Computed values

| formula | space group | system | functional | remark | result |
|---|---|---|---|---|---|
| Ag9In2Sn | P2/m | Mg substituting for Ag (site 4 of 4), 1 in 18 | PBEsol | - | unit cell dimension a 5.902 Å; cell length b 4.133 Å; unit-cell parameter c 9.331 Å; average nearest-neighbor distance at the 12-coordinate dopant site 2.953 Å; relative change in volume per atom 0.614 % |
| NbTaLi2O6 | R3 | neutral vacancy on the Nb sublattice, 40-atom host supercell, chemical potentials taken from the elemental phases | r2SCAN | doubtful: it includes the strain energy of another functional's geometry | ΔE_f 18.24 eV |